Simulation summary

RuOF₂* dissociation to RuOF* + F* at the (0001) surface of ruthenium by harmonic transition-state theory on rev-vdW-DF2 (remark: this method missed its lab check on barriers) -> log10 of the rate constant of the forward reaction in s⁻¹ at 200 °C 10.9, log10 of the rate constant of the forward reaction in s⁻¹ at 300 °C 11.3, log10 of the rate constant of the forward reaction in s⁻¹ at 400 °C 11.6, log10 of the backward rate constant in site⁻¹ s⁻¹ at 300 °C and unit coverages 9.0, log10 of the fraction of gas-phase collisions with the surface that lead to reaction at 300 °C 0.0